crystal, system, method, remark, electronic contribution to the reaction energy [eV], "free energy of reaction, ΔGr, at 200 °C and a partial pressure of 1 bar for each gas [eV]", "free energy of reaction, ΔGr, at 300 °C and a partial pressure of 1 bar for each gas [eV]", "free energy of reaction, ΔGr, at 400 °C and a partial pressure of 1 bar for each gas [eV]"
reaction Rh(acac)(cod)(g) + 53/2 N2O(g) → Rh(s) + 13 CO2(g) + 7 H2(g) + 53/2 N2(g) + 5/2 H2O(g), "acac: acetylacetonate, cod: 1,5-cyclooctadiene", optB88-vdW//rev-vdW-DF2, "this method missed its lab check, putting depositions too far uphill", -61.80, -79.05, -82.11, -85.24
reaction Mo(PF3)6(g) + 9 H2(g) + 6 NH3(g) → Mo(s) + 3 N2(g) + 6 PH3(g) + 18 HF(g), -, r2SCAN+rVV10//rev-vdW-DF2, "this method missed its lab check, putting depositions too far uphill", 18.71, 9.23, 7.40, 5.59
reaction Ir(acac)3(g) + 69/2 O3(g) → Ir(s) + 15 CO2(g) + 69/2 O2(g) + 21/2 H2O(g), acac: acetylacetonate, optB88-vdW//rev-vdW-DF2, "this method missed its lab check, putting depositions too far uphill", -117.93, -134.55, -138.09, -141.55
reaction Ru(tmm)(CO)3(g) + 4 (CH3)2NNH2(g) → Ru(s) + 4 CH3NCH2(g) + 4 HCN(g) + 3 CO(g) + 7 H2(g), tmm: trimethylenemethane, rev-vdW-DF2, "this method missed its lab check, putting depositions too far uphill", 9.69, -1.44, -3.31, -5.19
reaction 1/2 [NiCl2]2(g) + Si3H8(g) → NiSi2(s) + SiCl2(g) + 4 H2(g), -, optB88-vdW//rev-vdW-DF2, "this method missed its lab check, putting depositions too far uphill", -2.31, -4.10, -4.43, -4.76